Simulation summary

| formula | space group | case | functional | remark | substitution energy [eV] |
|---|---|---|---|---|---|
| AsRh6Sb3Sr | P-6m2, No. 187 | Ru_Rh defect (11-fold site), 1/18 substitution | DFT-PBEsol | - | 0.6 |
| Ti3Sn | Pm-3m | Be substituting for Sn, 1 in 8 | hybrid DFT (HSE06) | - | 1.7 |
| monoclinic BaBiO3 | C2/m | Ti substituting for Bi (site 2 of 2), 1 in 6 | PET-OMAD-S (machine-learned potential) | - | -5.9 |
| spinel Ga2O4Zn | - | Se_Zn defect, 1/4 substitution | PBEsol+D3(BJ) | doubtful: it includes the strain energy of another functional's geometry | 4.7 |
| Hg2MgSe5Zn2 | I-4m2, No. 119 | Cu_Zn defect, 1/10 substitution | DFT (r2SCAN) | - | 1.7 |
| ε-OTi | - | Fe_Ti defect (6-fold site), 1/18 substitution | DFT-PBEsol | - | 3.8 |
| Cd4S3Te3Zn2 | P3m1, No. 156 | In_Cd defect (site 2 of 4), 1/12 substitution | DFT (r2SCAN) | - | 0.9 |
| BeBr3Cs | C2/m, No. 12 | Se_Br defect (5-fold site), 1/24 substitution | DFT-PBEsol | - | 2.6 |
| AuInSe3Sn | Cmcm, No. 63 | Pb_Sn defect, 1/6 substitution | hybrid DFT (HSE06) | doubtful: it includes the strain energy of another functional's geometry | -0.3 |
| Mo4S4Se3Te | P1, No. 1 | As_S defect (site 1 of 4), 1/8 substitution | DFT (LDA) | doubtful: it includes the strain energy of another functional's geometry | 1.6 |
| AlPS3Se | P1, No. 1 | Br_S defect (site 2 of 3), 1/18 substitution | hybrid DFT (HSE06) | - | 0.7 |
| alpha-Pt2Si | - | Rh_Si defect, 1/8 substitution | MACE-MPA-0 (machine-learned potential) | doubtful | 3.7 |
| ordered Hg0.5Zn0.5Te | I-42d, No. 122 | Bi_Te defect, 1/16 substitution | hybrid DFT (HSE06) | - | 1.8 |
| Rh3Bi2S2 | I213 | P substituting for S, 1 in 8 | MS-PBEl | doubtful: it includes the strain energy of another functional's geometry | 0.2 |
| Ga4Ir2Sc | R-3m, No. 166 | Sn_Ga defect (10-fold site), 1/16 substitution | DFT-PBEsol | - | 0.5 |
| As2CuGa3Te2 | P-4m2, No. 115 | Bi_As defect, 1/8 substitution | AM05 | doubtful: it includes the strain energy of another functional's geometry | 1.0 |
| Ca2AlGeP | P-1 | Si substituting for Al, 1 in 6 | DFT (r2SCAN) | - | 1.0 |
| SbS2 | - | Te substituting for S (next to 1 Sb) in a sheet, 1 in 20 | DFT (r2SCAN) | - | 0.6 |
| Ca2SrZn2 | C2/m, No. 12 | La_Sr defect, 1/5 substitution | SOGGA | doubtful: it includes the strain energy of another functional's geometry | 0.4 |
| PbSnS2 | R3m | Ga substituting for Sn, 1 in 7 | DFT (r2SCAN) | doubtful: it includes the strain energy of another functional's geometry | 0.5 |
| Cl5Cs2NbSe | I4mm, No. 107 | Te_Se defect, 1/4 substitution | PET-OMat-S (machine-learned potential) | - | 0.8 |
| Cd3ZnS3Se | Amm2 | Au substituting for Cd (next to 2 S and 2 Se), 1 in 12 | r2SCAN+D4 | doubtful: it includes the strain energy of another functional's geometry | 2.3 |
| Al4NiRu3 | I4/mmm, No. 139 | Pt_Ni defect, 1/4 substitution | DFT-PBEsol | - | -1.0 |
| Si5C7 | Pm | Al substituting for Si (site 5 of 5), 1 in 20 | PET-OMat-S (machine-learned potential) | - | 1.0 |